| formula | system | method | remark | result |
|---|---|---|---|---|
| α-cristobalite SiO2 cut along the (101) plane and hydroxylated to 4.9 Q³ Si–OH groups per nm² | etch step (*O)Si(OH)3 + HCOOH(g) → *OH + Si(OCHO)(OH)3(g) (HCOOH breaking the last Si-O back bond; once the site has reacted with 2 H2O), computational cell spanning 1.63 nm² in the surface plane | HSE06-D3(BJ)//r2SCAN+rVV10 with a CCSD(T) cluster correction | not checked against measurements | energy change on adsorption of the intact reactant (negative if bound) -0.85 eV; ΣE(isolated products) − ΣE(isolated reactants) 0.91 eV; energy of the adsorbed products relative to the separated reactants -0.30 eV; desorption energy E_des of the volatile product 1.22 eV |
| H-covered Si(100)-(2×1) at 1 ML (one H per dimer atom) | reaction Si-H* + SiMe3(OEt) → Si-SiMe3* + EtOH (ligand exchange on a hydrogen-ended surface), cell cross-section 1.18 nm² parallel to the surface | RPBE//r2SCAN+rVV10 | not checked against measurements | energy of adsorption before reaction, with negative values for bound states 0.30 eV; energy change on going from the separated reactants to the separated products 0.91 eV; reaction energy ΔE, separated reactants → adsorbed products (before desorption) 1.26 eV; energy of desorption of the gaseous product -0.35 eV |